Crystal  System  Theory  Result
pair of neutral S and Sc atoms in vacuum  lowest-lying state found, unrestricted orbitals  scalar-relativistic r2SCAN  N↑ − N↓ at 1.6 Å separation 1; N↑ − N↓ at 1.8 Å separation 1; N↑ − N↓ at 2 Å separation 1
pair of neutral Li and Tl atoms in vacuum  lowest-lying state found, unrestricted orbitals  scalar-relativistic r2SCAN  N↑ − N↓ at 0.4 Å separation 2; N↑ − N↓ at 0.45 Å separation 2; N↑ − N↓ at 0.5 Å separation 2; N↑ − N↓ at 0.6 Å separation 2; N↑ − N↓ at 0.7 Å separation 2; N↑ − N↓ at 0.8 Å separation 2